amorphous HfO₂ with 6.7×10¹⁴ OH/cm², reaction O-[C4H12NSi]* + MoO2Cl2 → O-MoOCl2(O[C4H12NSi])* at a full inhibitor layer of bis(dimethylamino)dimethylsilane (bound by SiMe2(NMe2)2 + H* → SiC4H12N* + C2H7N; 1.7 per nm²), simulation cell cross-section 1.19 nm²
functional: optB88-vdW//r²SCAN+rVV10
remark: not checked against measurements; an unconfirmed saddle; one patch of a glass that a learned potential made
energy of the transition state with respect to the separated reactants: 0.72 eV
transition-state energy relative to the adsorbed state: 2.37 eV